Relaxed structures from a DFT study of these cases:
- an O vacancy with added H near the interface of amorphous Al2O3 on β-Ga2O3(-201)
- an O vacancy near the interface of amorphous Al2O3 on β-Ga2O3(-201)

They can include metastable forms and reference structures, such as a clean host or a free molecule. Learned potentials proposed many of the starting structures, and made any amorphous part.

A periodic cell (Al48Ga60O162), relaxed in r2SCAN:
270
Lattice="10.5862 0 0 0.3246 10.5813 0 0 0 25.3893" pbc="T T T"
Al 0.451 9.935 0.026
Ga 5.96 8.681 0.122
Ga 3.668 6.658 0.216
Ga 9.868 2.255 0.345
Ga 7.818 0.144 0.416
Ga 1.68 4.236 0.442
O 3.368 4.856 0.823
O 5.438 6.941 0.784
O 7.595 9.076 1.035
O 0.974 2.671 1.086
O 0.388 5.516 1.072
O 4.754 9.951 1.103
O 9.582 0.468 1.177
O 3.871 1.911 1.238
O 6.196 4.019 1.16
O 8.378 6.134 1.163
O 6.642 1.432 1.265
O 2.6 7.692 1.284
O 10.479 8.491 1.309
O 1.839 10.428 1.313
O 8.803 3.386 1.408
Ga 6.447 5.883 2.021
Ga 4.332 3.76 2.087
Ga 2.068 1.6 2.23
Ga 1.031 7.185 2.246
Ga 8.682 8.023 2.184
Ga 3.205 9.274 2.166
Ga 5.061 0.79 2.418
Ga 7.262 2.896 2.482
Ga 9.373 4.945 2.478
Ga 10.834 10.111 2.628
O 4.931 5.307 3.129
O 2.756 3.208 3.164
O 7.113 7.358 3.156
O 3.309 0.383 3.298
O 5.496 2.524 3.334
O 9.887 6.715 3.259
O 7.658 4.636 3.358
O 2.065 6.029 3.427
O 4.28 8.185 3.416
O 1.481 8.831 3.407
O 0.621 1.075 3.488
O 9.251 9.445 3.455
O 6.448 10.253 3.509
O 8.319 1.762 3.598
O 10.515 3.927 3.569
Ga 3.777 6.494 3.958
Ga 5.98 8.532 4.016
Ga 1.653 4.356 4.072
Ga 7.787 0.099 4.157
Ga 10.002 2.263 4.151
Ga 9.746 6.885 5.132
Ga 3.186 0.524 5.155
Ga 5.37 2.65 5.194
Ga 7.552 4.771 5.208
Ga 1.374 8.957 5.249
O 4.888 0.96 5.716
O 7.068 3.083 5.75
O 9.258 5.209 5.726
O 0.843 7.28 5.739
O 3.061 9.434 5.749
O 4.216 3.845 5.938
O 1.487 4.489 5.935
O 6.401 5.966 5.943
O 3.659 6.607 5.864
O 8.6 8.059 5.947
O 5.856 8.711 5.899
O 7.68 0.261 5.996
O 2.054 1.719 5.963
O 9.864 2.392 5.998
O 10.785 10.17 5.98
Ga 4.846 5.385 6.943
Ga 4.093 8.353 6.94
Ga 0.497 1.137 6.987
Ga 8.099 2.03 7.013
Ga 2.673 3.255 6.976
Ga 10.283 4.146 6.986
Ga 1.894 6.235 6.955
Ga 7.047 7.492 6.96
Ga 9.226 9.591 6.988
Ga 6.248 10.485 6.973
O 9.31 0.78 8.004
O 6.54 1.446 8.005
O 0.912 2.904 7.994
O 8.725 3.574 8.013
O 3.1 5.026 7.985
O 0.344 5.662 8.004
O 5.272 7.127 7.974
O 2.522 7.781 7.955
O 7.453 9.232 7.989
O 4.71 9.892 7.979
O 1.537 0.066 8.214
O 3.718 2.192 8.205
O 5.887 4.322 8.208
O 8.079 6.426 8.212
O 10.265 8.525 8.216
Ga 3.234 0.508 8.761
Ga 5.398 2.648 8.789
Ga 7.57 4.764 8.803
Ga 9.773 6.85 8.792
Ga 1.377 8.962 8.771
Ga 5.164 7.259 9.841
Ga 9.188 0.916 9.86
Ga 0.781 3.05 9.853
Ga 2.973 5.157 9.855
Ga 7.34 9.369 9.853
O 0.3 1.362 10.405
O 2.484 3.474 10.401
O 4.665 5.591 10.43
O 6.855 7.689 10.419
O 9.032 9.812 10.412
O 3.114 0.644 10.621
O 8.029 2.12 10.625
O 10.206 4.246 10.623
O 3.996 8.447 10.608
O 1.248 9.096 10.63
O 6.177 10.579 10.602
O 5.287 2.778 10.651
O 7.463 4.899 10.669
O 1.817 6.347 10.653
O 9.659 6.995 10.657
Ga 1.345 0.285 11.624
Ga 6.473 1.534 11.641
Ga 4.633 9.989 11.619
Ga 3.524 2.416 11.658
Ga 8.658 3.663 11.653
Ga 5.69 4.535 11.705
Ga 0.251 5.771 11.679
Ga 7.882 6.637 11.707
Ga 2.447 7.878 11.656
Ga 10.076 8.741 11.661
O 1.978 1.814 12.636
O 10.698 10.291 12.626
O 4.724 1.177 12.707
O 6.921 3.302 12.731
O 4.12 3.962 12.663
O 6.315 6.073 12.702
O 8.519 8.18 12.662
O 2.867 9.616 12.661
O 7.511 0.454 12.831
O 9.705 2.587 12.829
O 1.29 4.686 12.846
O 9.11 5.42 12.767
O 0.677 7.541 12.778
O 5.673 8.918 12.826
O 3.453 6.852 12.941
Ga 9.209 0.908 13.345
Ga 0.814 3.008 13.388
Ga 7.357 9.358 13.411
Ga 2.958 5.157 13.453
Ga 5.15 7.278 13.461
Al 2.782 9.739 14.431
Al 4.658 1.215 14.511
Al 6.877 3.385 14.529
Al 9.129 5.5 14.591
Al 0.553 7.647 14.593
O 4.441 10.157 14.935
O 6.286 1.764 14.993
O 1.286 0.255 15.14
O 8.535 3.879 15.07
O 10.766 5.979 15.109
O 9.075 0.989 15.182
O 0.73 2.926 15.217
O 5.657 4.535 15.204
O 2.155 8.242 15.152
O 3.516 2.314 15.349
O 2.872 5.056 15.262
O 8.003 6.683 15.31
O 5.324 7.379 15.307
O 7.254 9.497 15.251
O 9.978 8.761 15.392
Al 6.423 6.076 15.916
Al 1.847 1.723 16.007
Al 7.296 0.68 16.11
Al 4.054 3.902 16.093
Al 9.631 2.739 16.209
Al 5.552 9.06 16.16
Al 10.49 10.361 16.169
Al 1.348 5.16 16.44
Al 8.451 8.299 16.421
Al 2.331 8.315 16.959
O 5.634 0.135 17.056
O 0.099 1.381 17.12
O 7.962 2.261 17.062
O 10.466 4.181 17.182
O 8.713 10.206 17.231
O 1.495 6.787 17.34
O 6.738 8.084 17.333
O 3.939 9.053 17.254
O 2.636 4.173 17.425
O 6.919 5.251 17.389
O 1.03 9.463 17.448
O 2.596 1.042 17.544
O 5.082 3.515 17.66
O 9.3 7.194 17.699
Al 4.083 0.145 17.914
Al 6.962 3.405 18.086
Al 1.067 0.432 18.284
Al 8.199 5.944 18.359
Al 3.797 4.112 18.719
Al 0.317 7.422 18.686
Al 7.782 0.539 18.813
Al 10.206 4.104 18.915
O 8.452 4.254 18.983
Al 6.614 8.271 19.107
O 6.611 1.913 19.165
O 10.694 5.745 19.553
O 2.091 7.904 19.623
O 4.356 0.44 19.665
O 4.162 5.558 19.658
O 7.47 6.805 19.718
O 4.911 8.337 19.71
O 7.532 9.633 19.703
O 9.131 0.688 19.887
O 0.452 2.872 19.857
O 10.287 8.584 19.92
O 1.155 0.172 19.953
O 3.475 2.936 19.999
Al 3.596 7.173 20.111
Al 5.203 2.062 20.278
Al 1.928 3.065 20.819
Al 1.218 9.102 20.848
Al 4.4 9.71 20.794
Al 10.515 1.273 20.9
Al 9.042 9.603 20.863
O 5.803 3.716 20.971
Al 5.018 5.295 21.338
Al 0.316 5.818 21.302
Al 7.975 6.494 21.391
O 1.653 4.656 21.67
O 9.229 5.236 21.836
O 4.075 6.858 21.798
O 2.901 9.424 21.768
O 8.631 8.031 21.924
O 10.588 10.238 21.919
O 5.383 1.471 21.977
O 1.561 1.821 21.956
O 0.892 7.321 22.001
O 6.396 6.236 22.074
O 5.531 9.313 22.084
O 9.484 2.208 22.236
O 8.131 10.549 22.317
Al 6.147 0.065 22.747
Al 5.597 3.132 22.764
O 4.279 4.406 22.768
Al 5.471 7.638 22.825
Al 8.88 3.735 22.896
Al 9.249 0.643 23.213
Al 2.637 4.755 23.171
O 7.182 3.701 23.493
Al 3.091 9.406 23.558
Al 1.727 1.715 23.679
Al 0.966 7.366 23.734
Al 8.614 8.286 23.674
O 6.905 7.958 23.993
O 3.044 0.527 24.104
O 2.05 3.402 24.154
O 2.18 6.128 24.217
O 9.853 7.036 24.241
O 4.255 8.152 24.189
O 1.514 8.948 24.263
O 0.226 1.024 24.359
O 5.262 2.415 24.411
O 9.744 4.142 24.41
O 9.4 9.724 24.402
O 6.189 10.494 24.503
O 8.248 1.669 24.678
Al 4.479 0.968 25.147
Al 6.811 2.88 25.149
Al 9.572 5.653 25.298

A periodic cell (Al48Ga60HO161, charge +2, net moment 1 μB), relaxed in r2SCAN:
270
Lattice="10.5862 0 0 0.3246 10.5813 0 0 0 25.3893" pbc="T T T"
Al 0.473 9.925 0.031
Ga 5.972 8.678 0.105
Ga 3.69 6.658 0.225
Ga 7.847 0.141 0.437
Ga 9.892 2.25 0.362
Ga 1.72 4.24 0.408
O 3.406 4.851 0.799
O 5.459 6.941 0.767
O 1.017 2.67 1.038
O 0.433 5.519 1.045
O 7.613 9.063 1.005
O 4.772 9.956 1.085
O 9.603 0.47 1.178
O 6.208 4.019 1.18
O 8.405 6.13 1.16
O 6.667 1.434 1.271
O 3.88 1.9 1.259
O 2.613 7.697 1.268
O 10.496 8.492 1.303
O 1.859 10.427 1.306
O 8.795 3.38 1.389
Ga 6.455 5.886 2.026
Ga 4.342 3.765 2.103
Ga 2.085 1.605 2.231
Ga 1.048 7.18 2.239
Ga 8.698 8.02 2.183
Ga 3.214 9.272 2.174
Ga 5.07 0.794 2.446
Ga 7.276 2.897 2.521
Ga 9.378 4.945 2.481
Ga 10.853 10.108 2.632
O 4.941 5.313 3.129
O 7.127 7.359 3.146
O 2.765 3.214 3.16
O 3.324 0.373 3.303
O 5.511 2.521 3.348
O 9.905 6.709 3.254
O 7.675 4.634 3.368
O 2.082 6.03 3.421
O 4.297 8.183 3.409
O 1.5 8.829 3.404
O 9.265 9.443 3.446
O 0.638 1.08 3.477
O 10.528 3.919 3.549
O 6.47 10.246 3.503
O 8.341 1.756 3.605
Ga 3.788 6.497 3.966
Ga 5.995 8.529 4.018
Ga 1.661 4.362 4.069
Ga 7.805 0.093 4.165
Ga 10.023 2.261 4.16
Ga 9.765 6.877 5.13
Ga 3.203 0.514 5.162
Ga 5.388 2.643 5.211
Ga 7.571 4.764 5.221
Ga 1.393 8.948 5.249
O 4.906 0.951 5.723
O 9.278 5.202 5.73
O 0.859 7.275 5.744
O 7.087 3.075 5.761
O 3.077 9.426 5.758
O 4.232 3.84 5.944
O 1.5 4.484 5.935
O 6.417 5.957 5.949
O 3.674 6.603 5.87
O 8.618 8.049 5.949
O 5.872 8.704 5.901
O 7.697 0.254 6.004
O 2.072 1.711 5.967
O 9.882 2.386 6.005
O 10.804 10.162 5.982
Ga 4.861 5.378 6.945
Ga 4.109 8.346 6.944
Ga 0.516 1.129 6.985
Ga 8.117 2.021 7.022
Ga 2.689 3.249 6.971
Ga 10.3 4.139 6.989
Ga 1.909 6.229 6.957
Ga 7.063 7.483 6.956
Ga 9.245 9.581 6.984
Ga 6.266 10.476 6.976
O 9.328 0.77 8.012
O 6.56 1.435 8.023
O 0.931 2.897 7.994
O 8.745 3.564 8.029
O 3.115 5.019 7.989
O 0.361 5.652 8.014
O 5.288 7.118 7.979
O 2.538 7.773 7.964
O 7.47 9.221 7.993
O 4.732 9.883 7.99
O 1.548 0.067 8.231
O 3.73 2.194 8.219
O 5.896 4.32 8.223
O 8.086 6.422 8.228
O 10.271 8.524 8.234
Ga 3.252 0.503 8.753
Ga 5.414 2.642 8.791
Ga 7.583 4.755 8.803
Ga 9.785 6.842 8.786
Ga 1.39 8.957 8.763
Ga 0.803 3.042 9.842
Ga 5.181 7.244 9.838
Ga 7.357 9.353 9.844
Ga 9.208 0.903 9.861
Ga 2.99 5.151 9.851
O 0.31 1.366 10.431
O 2.495 3.474 10.425
O 6.863 7.684 10.447
O 9.034 9.811 10.447
O 4.675 5.586 10.454
O 3.147 0.637 10.623
O 10.233 4.231 10.642
O 4.017 8.435 10.615
O 1.256 9.095 10.631
O 6.215 10.556 10.645
O 8.058 2.095 10.667
O 5.311 2.767 10.667
O 7.474 4.876 10.683
O 1.835 6.345 10.653
O 9.662 6.977 10.663
Ga 1.363 0.27 11.608
Ga 3.558 2.406 11.647
Ga 2.464 7.874 11.641
Ga 4.648 9.974 11.611
Ga 6.497 1.519 11.656
Ga 8.681 3.651 11.651
Ga 5.705 4.52 11.712
Ga 0.272 5.769 11.662
Ga 7.895 6.612 11.699
Ga 10.093 8.734 11.655
O 2.024 1.785 12.64
O 4.762 1.173 12.736
O 4.138 3.95 12.688
O 6.335 6.051 12.726
O 8.548 8.14 12.694
O 2.874 9.611 12.654
O 10.712 10.286 12.656
O 6.936 3.272 12.772
O 9.107 5.382 12.784
O 0.673 7.543 12.771
O 7.519 0.464 12.915
O 9.727 2.611 12.869
O 1.306 4.713 12.861
O 5.671 8.913 12.856
O 3.454 6.865 12.956
Ga 0.87 3.009 13.309
Ga 9.238 0.922 13.361
Ga 5.16 7.258 13.45
Ga 7.372 9.337 13.355
Ga 2.982 5.165 13.452
Al 2.751 9.75 14.411
Al 4.657 1.194 14.52
Al 6.885 3.336 14.552
Al 9.129 5.447 14.582
Al 0.508 7.678 14.566
O 4.415 10.135 14.941
O 6.304 1.731 15.12
O 10.735 6.008 15.104
O 2.093 8.273 15.15
O 1.284 0.287 15.151
O 9.123 1.113 15.215
O 0.851 2.972 15.16
O 8.539 3.821 15.164
O 5.679 4.477 15.25
O 7.26 9.387 15.239
O 2.904 5.097 15.275
O 7.964 6.572 15.343
O 5.296 7.32 15.321
O 3.552 2.309 15.364
O 9.916 8.798 15.417
Al 1.91 1.74 16.006
Al 6.36 6.01 15.959
Al 7.09 0.422 16.079
Al 9.868 2.795 16.06
Al 4.033 3.906 16.102
Al 5.455 8.963 16.168
Al 10.483 10.434 16.158
Al 8.413 8.112 16.303
Al 1.353 5.206 16.412
Al 2.255 8.342 16.95
O 5.552 0.033 17.029
O 0.127 1.473 17.117
O 10.466 4.229 17.135
O 8.309 0.003 17.285
O 1.46 6.808 17.341
O 6.755 8.092 17.329
O 3.881 9.006 17.26
O 2.525 4.122 17.394
O 0.97 9.524 17.438
H 8.398 2.857 17.49
O 6.786 5.355 17.547
O 2.595 1.03 17.552
O 4.965 3.597 17.688
O 9.298 7.206 17.659
Al 4.034 0.084 17.914
Al 1.046 0.48 18.292
Al 8.221 5.987 18.355
Al 6.597 3.781 18.608
Al 3.646 4.144 18.719
Al 0.302 7.447 18.699
Al 7.747 0.539 18.91
Al 10.228 4.109 18.873
O 8.446 4.246 18.934
O 6.609 1.937 18.981
Al 6.612 8.27 19.109
O 10.646 5.758 19.538
O 4.369 0.45 19.649
O 3.974 5.624 19.595
O 2.033 7.966 19.59
O 7.511 6.828 19.728
O 4.893 8.348 19.692
O 7.501 9.637 19.735
O 0.438 2.885 19.842
O 9.103 0.717 19.939
O 10.243 8.605 19.916
O 1.131 0.196 19.954
O 3.433 2.93 19.995
Al 3.518 7.231 20.107
Al 5.149 2.088 20.16
O 5.841 3.935 20.28
Al 1.897 3.059 20.832
Al 1.185 9.128 20.85
Al 4.395 9.715 20.784
Al 10.502 1.281 20.931
Al 9.033 9.607 20.91
Al 5.031 5.341 21.161
Al 0.304 5.813 21.297
Al 7.99 6.514 21.413
O 1.657 4.663 21.643
O 2.901 9.418 21.743
O 9.219 5.231 21.826
O 4.08 6.854 21.763
O 5.5 1.646 21.887
O 8.638 8.045 21.949
O 10.587 10.235 21.929
O 1.54 1.816 21.961
O 6.384 6.222 22.018
O 0.896 7.318 21.976
O 5.536 9.37 22.064
O 9.483 2.217 22.244
O 8.135 10.579 22.314
O 4.334 4.306 22.509
Al 6.155 0.128 22.723
Al 5.479 7.654 22.805
Al 5.568 3.104 22.939
Al 8.883 3.735 22.911
Al 2.711 4.767 23.097
Al 9.253 0.654 23.239
O 7.162 3.696 23.473
Al 3.1 9.412 23.547
Al 1.74 1.727 23.689
Al 1 7.356 23.716
Al 8.629 8.28 23.707
O 6.909 7.946 23.967
O 3.063 0.534 24.083
O 2.144 3.419 24.105
O 2.256 6.129 24.157
O 9.884 7.032 24.231
O 4.276 8.168 24.157
O 1.527 8.945 24.245
O 0.238 1.029 24.356
O 9.751 4.149 24.402
O 9.412 9.729 24.404
O 5.258 2.407 24.496
O 6.187 10.514 24.467
O 8.259 1.671 24.677
Al 4.472 0.917 25.194
Al 6.85 2.851 25.233
Al 9.604 5.656 25.302

A periodic cell (Al48Ga60HO161, charge +3), relaxed in r2SCAN:
270
Lattice="10.5862 0 0 0.3246 10.5813 0 0 0 25.3893" pbc="T T T"
Al 0.413 9.933 0.052
Ga 3.656 6.671 0.239
Ga 5.937 8.696 0.15
Ga 7.808 0.157 0.449
Ga 9.864 2.252 0.382
Ga 1.678 4.258 0.402
O 3.373 4.861 0.783
O 5.427 6.953 0.78
O 0.992 2.68 1.034
O 0.39 5.532 1.046
O 7.582 9.077 1.024
O 4.734 9.965 1.097
O 9.567 0.48 1.192
O 6.183 4.03 1.187
O 8.366 6.144 1.175
O 6.639 1.448 1.279
O 3.849 1.909 1.272
O 2.58 7.709 1.275
O 10.459 8.5 1.313
O 1.824 10.436 1.312
O 8.777 3.394 1.395
Ga 6.437 5.896 2.03
Ga 4.316 3.777 2.098
Ga 2.061 1.615 2.235
Ga 1.021 7.186 2.241
Ga 8.674 8.03 2.198
Ga 3.183 9.28 2.188
Ga 5.049 0.804 2.454
Ga 7.258 2.908 2.526
Ga 9.364 4.952 2.482
Ga 10.834 10.116 2.648
O 4.922 5.317 3.122
O 2.747 3.223 3.155
O 7.108 7.363 3.154
O 3.308 0.376 3.308
O 9.893 6.712 3.259
O 5.498 2.524 3.353
O 7.666 4.634 3.376
O 2.066 6.038 3.421
O 4.28 8.19 3.414
O 1.487 8.833 3.406
O 0.621 1.089 3.478
O 9.249 9.447 3.458
O 6.452 10.253 3.507
O 8.324 1.764 3.609
O 10.515 3.927 3.553
Ga 3.776 6.5 3.96
Ga 5.979 8.533 4.018
Ga 1.649 4.368 4.065
Ga 7.789 0.099 4.163
Ga 10.007 2.269 4.157
Ga 9.786 6.859 5.133
Ga 3.225 0.496 5.164
Ga 5.408 2.624 5.213
Ga 7.592 4.745 5.226
Ga 1.415 8.931 5.249
O 4.925 0.935 5.735
O 9.296 5.188 5.742
O 7.103 3.06 5.775
O 0.878 7.261 5.75
O 3.097 9.411 5.764
O 4.256 3.824 5.939
O 1.518 4.473 5.933
O 3.695 6.589 5.867
O 5.891 8.69 5.904
O 7.714 0.238 6.007
O 2.095 1.697 5.958
O 9.898 2.373 6.005
O 6.441 5.94 5.951
O 8.642 8.03 5.955
O 10.827 10.145 5.979
Ga 4.887 5.359 6.929
Ga 7.088 7.464 6.948
Ga 4.138 8.326 6.941
Ga 0.542 1.114 6.965
Ga 8.142 2.003 7.023
Ga 2.716 3.232 6.952
Ga 10.325 4.123 6.989
Ga 1.937 6.211 6.952
Ga 9.269 9.564 6.97
Ga 6.292 10.457 6.98
O 9.361 0.747 8.004
O 6.593 1.409 8.033
O 0.966 2.877 7.981
O 8.775 3.54 8.037
O 3.154 4.996 7.976
O 0.392 5.635 8.013
O 5.325 7.095 7.977
O 2.573 7.751 7.96
O 7.502 9.198 7.996
O 4.763 9.858 7.994
O 1.575 0.057 8.221
O 3.756 2.18 8.215
O 5.919 4.304 8.228
O 8.107 6.408 8.238
O 10.295 8.514 8.237
Ga 3.284 0.484 8.732
Ga 1.424 8.941 8.732
Ga 5.444 2.62 8.778
Ga 7.611 4.734 8.792
Ga 9.813 6.825 8.768
Ga 9.277 0.862 9.843
Ga 0.874 3.001 9.821
Ga 3.074 5.102 9.829
Ga 5.264 7.196 9.828
Ga 7.422 9.314 9.841
O 0.373 1.333 10.428
O 2.558 3.439 10.425
O 4.745 5.55 10.47
O 6.932 7.65 10.473
O 9.093 9.779 10.461
O 3.212 0.596 10.609
O 10.304 4.199 10.609
O 1.922 6.302 10.615
O 4.118 8.392 10.621
O 1.339 9.058 10.606
O 8.134 2.044 10.674
O 5.369 2.724 10.664
O 7.527 4.837 10.685
O 9.721 6.947 10.66
O 6.291 10.517 10.657
Ga 1.45 0.227 11.581
Ga 6.565 1.481 11.643
Ga 3.625 2.364 11.631
Ga 8.758 3.616 11.61
Ga 0.364 5.722 11.598
Ga 2.554 7.829 11.588
Ga 10.17 8.694 11.629
Ga 4.726 9.939 11.6
Ga 5.775 4.473 11.713
Ga 7.968 6.576 11.708
O 2.097 1.744 12.625
O 2.972 9.561 12.641
O 10.809 10.236 12.622
O 4.811 1.118 12.735
O 4.208 3.902 12.692
O 0.788 7.478 12.694
O 8.633 8.104 12.735
O 9.806 2.605 12.846
O 6.994 3.198 12.764
O 1.38 4.692 12.844
O 9.171 5.322 12.758
O 6.412 5.999 12.758
O 7.587 0.441 12.939
O 5.767 8.89 12.886
O 3.528 6.837 12.956
Ga 9.33 0.894 13.272
Ga 0.958 2.978 13.283
Ga 3.061 5.128 13.435
Ga 5.237 7.232 13.429
Ga 7.458 9.322 13.383
Al 2.912 9.662 14.394
Al 4.692 1.125 14.509
Al 6.946 3.187 14.532
Al 9.207 5.32 14.535
Al 0.702 7.566 14.452
O 4.548 10.036 14.968
O 1.515 0.271 15.115
O 9.419 1.059 15.106
O 6.33 1.608 15.133
O 0.961 2.987 15.142
O 0.2 5.959 15.062
O 2.219 8.198 15.135
O 8.576 3.716 15.178
O 5.743 4.346 15.209
O 10.168 8.793 15.198
O 2.965 5.085 15.272
O 8.05 6.501 15.27
O 5.401 7.242 15.328
O 3.638 2.264 15.395
O 7.46 9.304 15.354
Al 6.431 5.861 15.821
Al 8.727 8.068 15.917
Al 10.822 10.42 15.906
Al 9.959 2.68 15.984
Al 2.005 1.757 16.058
Al 4.069 3.885 16.08
Al 6.961 0.346 16.226
Al 5.399 8.814 16.297
Al 1.346 5.128 16.383
Al 2.231 8.256 16.948
O 0.264 1.454 17.042
O 10.428 4.175 17.087
O 5.82 10.457 17.134
O 1.391 6.752 17.332
O 3.83 8.913 17.297
O 8.194 0.57 17.354
O 2.48 4.038 17.365
O 0.987 9.505 17.357
O 6.922 5.34 17.472
O 9.243 7.439 17.526
O 2.623 0.977 17.594
O 6.54 7.992 17.591
O 4.941 3.763 17.686
H 8.421 4.142 17.728
Al 4.308 10.565 18.017
Al 7.745 6.74 18.103
Al 1.033 0.439 18.279
O 8.405 3.795 18.642
Al 6.502 3.804 18.661
Al 3.576 4.213 18.709
Al 10.81 7.462 18.701
Al 10.198 4.113 18.833
Al 7.652 0.735 18.996
O 6.392 1.997 19.055
Al 6.396 8.458 19.333
O 10.523 5.764 19.503
O 3.873 5.687 19.604
O 1.898 7.962 19.593
O 4.246 0.474 19.733
O 0.393 2.915 19.839
O 7.379 6.97 19.775
O 4.685 8.461 19.78
O 7.401 9.784 19.777
O 1.045 0.177 19.946
O 10.123 8.629 19.898
O 9.023 0.783 20.012
O 3.379 2.998 19.991
Al 5.012 2.112 20.22
Al 3.379 7.266 20.173
O 5.81 4.056 20.309
Al 1.837 3.098 20.837
Al 10.456 1.304 20.949
Al 1.053 9.123 20.882
Al 8.945 9.679 20.926
Al 4.216 9.798 20.903
Al 4.956 5.401 21.189
Al 0.207 5.824 21.274
Al 7.915 6.564 21.428
O 1.58 4.699 21.634
O 9.121 5.248 21.791
O 3.987 6.882 21.801
O 2.752 9.419 21.814
O 5.404 1.691 21.926
O 1.509 1.826 21.947
O 10.513 10.252 21.941
O 6.305 6.29 22.038
O 0.792 7.335 21.963
O 8.555 8.099 21.961
O 5.435 9.417 22.102
O 7.737 0.052 22.341
O 9.452 2.251 22.264
O 4.263 4.341 22.516
Al 6.083 0.17 22.753
Al 8.822 3.76 22.923
Al 5.401 7.694 22.851
Al 5.497 3.152 22.974
Al 2.634 4.798 23.097
Al 9.191 0.69 23.262
O 7.103 3.722 23.483
Al 3.01 9.416 23.615
Al 1.688 1.742 23.689
Al 0.915 7.364 23.714
Al 8.558 8.313 23.725
O 6.838 7.987 23.987
O 3.008 0.546 24.097
O 2.084 3.436 24.092
O 2.168 6.144 24.156
O 9.802 7.055 24.23
O 4.197 8.175 24.191
O 1.438 8.942 24.271
O 0.191 1.04 24.359
O 9.703 4.193 24.389
O 9.348 9.758 24.418
O 5.206 2.433 24.519
O 6.14 10.544 24.492
O 8.223 1.699 24.688
Al 4.422 0.934 25.208
Al 6.808 2.863 25.244
Al 9.552 5.678 25.308
